Calculated properties

crystal; space group; system; functional; bulk modulus [GPa]; lab value
trigonal TiZr₃Sb₂As₂; P3̄m1, trigonal; P3m1-type order, 5% pairs of dissimilar atoms; PET-MAD-S 1.6 (machine-learned potential); 104; -
cubic GaSb; -; -; r2SCAN meta-GGA; 54; bulk modulus = 56.3 GPa (zincblende)
rhombohedral Zn₄Cd₃S₅Se₂; R3m, rhombohedral; -; MACE-MPA-0 (machine-learned potential); 53; -
rhombohedral Al₆Si₅; R3̄c, rhombohedral; -; MACE-MPA-0 (machine-learned potential); 74; -